Calculated properties

compound & space group & case & functional & remark & result \\
\hline
non-crystalline In-Zn oxide of metal composition In:Zn = 5:1 & - & O atom (bonded to 3 In at 2.08 to 2.15 Å), defect-free, quenched sample 6 & r2SCAN with semicore states & such values missed their lab check; a learned potential made the glass; the sign means little, as η is near 1 & quadrupole coupling C_Q of ¹⁷O 2.68 MHz \\
an adatom of F on free-standing monolayer 2H-WTe2 & - & - & DFT-HSE06 & such sites, shapes and spins missed their lab check & net spin moment (charge +1) 0.0 μB; distance from the F atom to its nearest neighbour, Te (charge +1) 1.93 Å; height of the F atom above the sheet's outer atomic plane (charge +1) 1.46 Å; Bader charge of the F atom (charge +1) -0.70 e; net spin moment (charge 0) 1 μB; distance from the F atom to its nearest neighbour, Te (charge 0) 2.09 Å \\
α-cristobalite SiO2(101) slab bearing 4.9 single silanols (≡Si-OH) per square nanometer of surface & - & band of the O-H stretch of weakly hydrogen-bonded OH bonded to Hf and Si (mixed with the O-H stretch of hydrogen-bonded OH bonded to Si; one mode per cell) at the reacting site after the step O-HfCl3* + Me2NNH2 → O-HfCl2(NHNMe2)* + HCl (earlier: HfCl4 binds at O-H and loses Cl as HCl), 1.6 nm² cell & r2SCAN+rVV10 & such values missed their lab check in r2SCAN+rVV10; the product may have lower forms & harmonic wavenumber 3647 cm-1; harmonic wavenumber with D in place of H 2657 cm-1 \\
(0001) face of wurtzite-structure ZnO after hydroxylation, carrying 5.6 OH bridges per nm² & - & surface Zn atom (bonded to 4 O; 1.3 Å below the adsorbate-free surface's top heavy atom; one of 2 alike) beside reacted iPrOH (split into C3H7O (on Zn) and H (on O)), coverage 0.92 per nm² & PBEsol ΔSCF on r2SCAN+rVV10 geometries & the slab has an unscreened polarization field; the slab's own field lowers the top's lines by roughly 0.2 eV against the substrate's; other products may be lower & core-level Zn 2p3/2 binding-energy shift (relative to the substrate's own line) 0.56 eV \\
a-SiOC (9 at.% C, H-free, Si42C10O64 supercell) & - & reaction Si-O + HBr → Si-Br + H-O of one molecule with one Si-O bond, at one 1.67 Å bond picked for a low product, with the attacked Si bonded to 4 O, and the leaving O to 2 Si at an angle of 133° to the bond & PBE0-D3(BJ) on r2SCAN+rVV10 geometries & the same calculation in r2SCAN+rVV10 missed its lab check on reaction energies; the glass is a bond-switching model & reaction energy (from the free gas and the empty glass, negative if favourable) -1.24 eV \\
aqueous oxidation of the Ge-Ge bond of Ge(OGeH3)2(GeH3)-GeH3 (a cluster model of germanium under its native oxide) by HO2⁻ & - & 3 further explicit waters, etchant at 1 mol/L, multistep oxidation & LC-ωPBE-D3(BJ)/SMD//B3LYP-D4 & this method missed its lab check; the vibrations don't confirm a saddle & Gibbs energy of the first transition state relative to the separated reactants (Ge-O forms, 25 °C) 34.8 kJ/mol \\
amorphous In-Ga-Zn oxide (In:Ga:Zn = 1:2:1) & - & metal with a share of the trapped electrons at an O vacancy holding one H (charge -1; with two electrons trapped on metals) & DFT-r2SCAN & such values missed their lab check, which had only other elements; a learned potential made the glass; some sites may ionize in a larger cell; some sites aren't minima in HSE06; some sites include a lasting rearrangement of the glass; most sites are probably less stable than at charge +1 & size of the quadrupole coupling C_Q of ¹¹⁵In (mean over 22 sites where that is In) 311 MHz; size of the quadrupole coupling C_Q of ¹¹⁵In (lowest of 22 sites where that is In) 108 MHz; size of the quadrupole coupling C_Q of ¹¹⁵In (highest of 22 sites where that is In) 486 MHz; scatter (1σ) of the size of the quadrupole coupling C_Q of ¹¹⁵In (over 22 sites where that is In) 84 MHz; size of the quadrupole coupling C_Q of ¹¹⁵In (mean over the 3 sites where it's bonded to 3 O) 279 MHz; size of the quadrupole coupling C_Q of ¹¹⁵In (mean over the 13 sites where it's bonded to 4 O) 343 MHz \\
the reactant complex of the gas-phase protolysis Al(CH3CH(CH3)O)(CH3)2 + CH3SH → Al(CH3CH(CH3)O)(CH3S)(CH3) + CH4 & - & singlet & ωB97M-V//ωB97X-D3(BJ) & not checked against measurements & enthalpy at 298 K relative to the separated reactants -54.4 kJ/mol \\
RuAl & Pm-3m & Os migration by the vacancy mechanism, on Al's site, paired with a vacancy of Al & DFT-r2SCAN & - & Bader charge of Os (at the transition state) -2.22 e; magnetic moment of Os (at the transition state) 0.14 μB; relaxation volume (at the transition state) 4.0 Å³; shortest Os-Al distance (at the transition state) 2.36 Å; shortest Os-Ru distance (at the transition state) 2.62 Å \\
amorphous Ga-Zn oxide (Ga:Zn = 1:1) & - & O atom (bonded to 2 Ga and 1 Zn; to 2 Ga and 2 Zn without the defect; 3.03 Å from the defect) at an O vacancy (charge +2; the missing O was bonded to 1 Ga and 3 Zn; nearest metals Ga at 2.1 Å, Zn at 2.7 Å, Zn at 2.8 Å, Zn at 2.9 Å and Ga at 3.2 Å) & HSE06 on r2SCAN geometries & such values missed their lab check; a learned potential made the glass; includes a lasting rearrangement of the glass & quadrupole coupling C_Q of ¹⁷O 6.05 MHz \\
6-atom molybdenum cluster supported on monolayer SnS2 in the 1T phase & - & lowest form found, unreacted with the surface & rev-vdW-DF2 & the same calculation in r2SCAN+rVV10 missed its lab check; rests on an intact structure that is metastable against reacting with the surface; the program warned about an electronic state; a cluster reacted with the surface in this method; the flat form isn't level & binding energy per atom against isolated adatoms (positive if bound) -0.58 eV \\
NiSi (nickel monosilicide) & Pnma & Cr-for-Si substitution & optB86b-vdW on r2SCAN geometries & not checked against measurements & solution energy (against bulk Cr and bulk Si) 2.04 eV \\
clean Ti(0001) surface & - & surface Ti atom (bonded to H and 9 Ti, and to C and Si of the adsorbate; 0.3 Å below the adsorbate-free surface's top heavy atom; one of 2 alike) beside reacted SiMe3Cl (split into C3H7Si (on Ti), 2 × H (on Ti) and Cl (on Ti)), coverage 0.84 per nm² & RPBE ΔSCF on r2SCAN+rVV10 geometries & its lab check passed, but had no case like this; other products may be lower & core-level Ti 2p3/2 binding energy (from the Fermi level, calibrated to one measured line) 453.58 eV; core-level Ti 2p3/2 binding-energy shift (relative to the substrate's own line) -0.15 eV \\
zircon-type hafnium silicate & - & complex formed by a Ti-for-Hf substitution and an O vacancy, charge +1, spin 1/2, about Cs symmetry, nucleus: O with 1 Si at 1.62 Å, 1 Hf at 2.09 Å and 1 Ti at 2.16 Å, 2.16 Å from the atom with the most spin, mean of 2 alike & PBEsol on HSE06 geometries & - & isotropic ¹⁷O hyperfine coupling a 1.46 MHz; axial ¹⁷O hyperfine coupling b (A∥ = a + 2b) -1.70 MHz; net spin on the atom (in its Voronoi cell) 0.009 electrons \\
monoclinic hafnium oxide & P21/c & complex formed by an Al-for-Hf substitution and a W-for-Hf substitution, charge -1, spin 1, about C1 symmetry & r2SCAN on HSE06 geometries & - & net spin on all the Al atoms 0.01 electrons; net spin on all the Hf atoms 0.07 electrons; net spin on all the O atoms 0.44 electrons; net spin on all the W atoms 1.47 electrons \\
amorphous 2:3:1 indium-gallium-zinc oxide & - & O atom (bonded to 3 In and 1 Ga; 3.60 Å from the defect) at interstitial H (charge +1; as a hydroxyl; nearest metals Ga at 2.5 Å, In at 2.7 Å, In at 2.9 Å, Zn at 3.1 Å and Ga at 3.1 Å) & HSE06 on r2SCAN geometries & such values missed their lab check; a learned potential made the glass & quadrupole coupling C_Q of ¹⁷O -3.55 MHz \\
Si0.5Ge0.5(100)(2×1) surface with one hydrogen atom bonded to each end of every dimer & - & Ga atom (in Cl3Ga; bonded to 3 Cl, and to Ge of the surface) of reacted GaCl3 (inserted into a surface Ge-Si bond), coverage 0.82 per nm² & r2SCAN ΔSCF on r2SCAN+rVV10 geometries & its lab check passed, but had no case like this; one random arrangement of the alloy; its calibration, in a metal, may not carry over; other products may be lower & core-level Ga 2p3/2 binding energy (from the vacuum level of the adsorbate-free surface, calibrated to one measured line) 1122.45 eV \\
amorphous 1:1:4 indium-gallium-zinc oxide & - & O atom (bonded to 1 In, 1 Ga and 2 Zn; 3.64 Å from the defect) at an O vacancy (charge +2; the missing O was bonded to 1 In, 1 Ga and 2 Zn; nearest metals Zn at 2.1 Å, Zn at 2.3 Å, Ga at 2.3 Å, In at 2.6 Å and Ga at 2.9 Å) & HSE06 on r2SCAN geometries & such values missed their lab check; a learned potential made the glass; the sign means little, as η is near 1 & quadrupole coupling C_Q of ¹⁷O -2.59 MHz \\
the reaction C2H6* → 2 CH3* on Rh(100) & - & - & harmonic transition-state theory on optB88-vdW//rev-vdW-DF2 & the same calculation in rev-vdW-DF2 missed its lab check on barriers & log10 of the forward rate constant in s⁻¹ (200 °C) -5.7; log10 of the forward rate constant in s⁻¹ (300 °C) -2.7; log10 of the forward rate constant in s⁻¹ (400 °C) -0.6; log10 of the backward rate constant in s⁻¹ (300 °C, per site at unit coverages) -0.8; log10 of the reaction probability per collision from the gas (300 °C) -13.7 \\
gaseous GaBr2 & - & name: gallium dibromide & binary-encounter-Bethe (BEB) theory on G0W0 levels//ωB97X-D3(BJ) & not checked against measurements & total electron-impact ionization cross section at 10 eV 0.112 Å²; total electron-impact ionization cross section at 12 eV 0.771 Å²; total electron-impact ionization cross section at 15 eV 2.90 Å²; total electron-impact ionization cross section at 20 eV 5.93 Å²; total electron-impact ionization cross section at 30 eV 9.31 Å²; total electron-impact ionization cross section at 50 eV 11.5 Å² \\
InGaZnO4 (IGZO) & P2/m & complex formed by a Sn-for-In substitution and Zn on the Ga site, with its cations ordered, on the In site with 6 O neighbours at a mean 2.19 Å, net spin 1 μB at charge +1 and 0 μB at charge 0 & DFT-HSE06 & such barriers missed their lab check, and real ones can be far lower & classical capture barrier from the configuration-coordinate curves (electron capture at charge +1) 0.47 eV \\
Si–N bond cleavage in the silicon nitride cluster model Si(NH2)2(OH)-NH2 by HF with HCl in aqueous solution & - & 3 further explicit waters, etchant at 1 mol/L, its parts already together, associative path & r2SCAN-D4/SMD//B3LYP-D4 & this method missed its lab check & Gibbs energy of the reactant complex relative to the separated reactants (25 °C) -43.3 kJ/mol; Gibbs energy of the first transition state relative to the separated reactants (Si-O forms, 25 °C) -27.6 kJ/mol; Gibbs energy of the first intermediate relative to the separated reactants (adduct, 25 °C) -64.0 kJ/mol; Gibbs energy of the second transition state relative to the separated reactants (2 H transfers, 25 °C) -47.5 kJ/mol; Gibbs energy of the second intermediate relative to the separated reactants (adduct, 25 °C) -98.2 kJ/mol; Gibbs energy of the third transition state relative to the separated reactants (2 H transfers, 25 °C) -89.6 kJ/mol \\
luzonite Ga3AlAs4 & P-43m & Cu on Al's site, an ordered alloy & r2SCAN with HSE06 band edges + a polaron self-interaction correction & less sure for a partly filled d or f shell; may be too deep; a charge may not be stable; this method missed its lab check & transition level above valence band (-1/-2) 0.87 eV; transition level below conduction band (-1/-2) 0.80 eV \\
clean Al(111) surface & - & Cl atom (in Cl3Ti; bonded to Ti) of the adsorbed product of the step TiCl4 → TiCl3* + Cl*, coverage 0.91 per nm² & RPBE ΔSCF on r2SCAN+rVV10 geometries & not checked against measurements; the product may have lower forms & core-level Cl 2p3/2 binding-energy shift (relative to Cl bonded to Ti in gaseous TiCl4, after adding the adsorbate-free surface's work function) -3.56 eV \\
third transition state in the aqueous cleavage of the Ti-O bond of TiF3-OSi(OH)3 (a cluster model of a silicate of Ti) by HF2⁻ & - & 3 further explicit waters, etchant at 1 mol/L, a path on which the metal first binds the new group; at this point: H transfer & B3LYP-D4/C-PCM & - & Ti-O distance (bond to the leaving group) 2.106 Å; magnitude of the imaginary frequency 570 cm-1 \\
CHCCHCHCCH2C(a) → CHCCHCHC(a) + CH2C(a) on the iridium (100) surface & - & - & harmonic transition-state theory on r2SCAN+rVV10//rev-vdW-DF2 & the same calculation in rev-vdW-DF2 missed its lab check on barriers & log10 of the forward rate constant in s⁻¹ (200 °C) 1.4; log10 of the forward rate constant in s⁻¹ (300 °C) 3.6; log10 of the forward rate constant in s⁻¹ (400 °C) 5.2; log10 of the backward rate constant in s⁻¹ (300 °C, per site at unit coverages) 3.4 \\
bare NiO(100) surface & - & etch step COF2(g) → COF (on 1 Ni and 1 O) + F (on 2 Ni), with the surface's Ni-O parted (COF2 breaking its C-F bond), 1.38 nm² cell & RPBE//r2SCAN+rVV10 & not checked against measurements; a higher saddle may lie on the way; a lower path may exist; no Hubbard U; the path starts from an adduct; the saddle covers only a later part of the step; the saddle covers only part of the step; the saddle may be that of another motion & activation barrier (from the adsorbed state) 0.11 eV; transition-state energy (relative to the separated reactants) 0.11 eV; reverse barrier 0.19 eV \\
reaction Al(CH3CH(CH2)CH3)3Cl* + ZrCpCl2* → Al(CH3CH(CH2)CH3)2Cl* + Zr(CH3CH(CH2)CH3)CpCl2* on Al-terminated D023-ZrAl3(110) & - & - & r2SCAN+rVV10//rev-vdW-DF2 & this method puts whole depositions too far uphill & reaction energy (each species adsorbed separately) 0.18 eV \\
a free-standing (010) film of 6 cation layers cut from polar orthorhombic (Pca21) Hf0.5Zr0.5O2 & - & polar axis c, Hf and Zr in alternate planes, 2×1 cell, bare, doped with 1 Si for Hf per 53 Å² cell, dopants in the outermost cation layer & PBEsol on r2SCAN+rVV10 geometries & not checked against measurements & solution energy (taking up α-cristobalite and giving off monoclinic HfO2) -0.221 eV per Si; change on doping in the vacuum-level step (face near the dopants minus far face) -0.15 eV \\
Mo(NH3)P(PF3) on β-Mo2N(001) with both Mo and N atoms in the terminating layer & - & - & optB88-vdW//rev-vdW-DF2 & the same calculation in rev-vdW-DF2 missed its lab check; some starts fell apart, so it may be short-lived & formation energy (against Mo(s), HF(g), PH3(g), NH3(g) and H2(g)) -5.22 eV \\
gaseous ZnEt2(NH3) & - & name: amminediethylzinc & CCSD(T)//ωB97X-D3(BJ) & not checked against measurements; more diffuse functions might bind the anion more; the ion is at best metastable; a dipole-bound anion wouldn't show in this basis & adiabatic electron affinity (the anion is in loosely held pieces) -0.56 eV \\
AlAs (aluminum arsenide) & - & vanadium-for-Al substitution, net spin 2 μB at charge 0 and 3 μB at charge -1 & HISS & such barriers missed their lab check, and real ones can be far lower & Marcus capture barrier (electron capture at charge 0) 0.28 eV; Marcus capture barrier (hole capture at charge -1) 2.10 eV \\